Calculated properties

intermetallic Au2AgPdIn2 (#115)
functional: PBEsol+SOC
DOS within ~0.2 eV of E_F: 0.405 states/eV per atom

SrBi2HfO6 (R3), at 9 GPa
functional: SevenNet-l3i5 (machine-learned potential)
remark: without LO-TO splitting
highest-frequency Γ mode without LO–TO splitting: 649 cm-1